Computed values

Within r²SCAN+rVV10 with PBEsol's Born charges and ε∞, Ruddlesden-Popper Sr3Hf2O7 ((001) film at +2% biaxial strain, space group Cmc21, the ideal Ruddlesden-Popper cell's axes a ≤ b, single domain at 0 K and fixed strain) (remark: not checked against measurements; the cell is polar, so this may be a frozen ferroelectric's response) is found to have a directionally averaged static relative permittivity εr of 31.1, a through-thickness static relative permittivity of 15.9, a static dielectric tensor component εaa of 38.7, a static εr along b of 38.7 and a c-axis static dielectric constant of 15.9.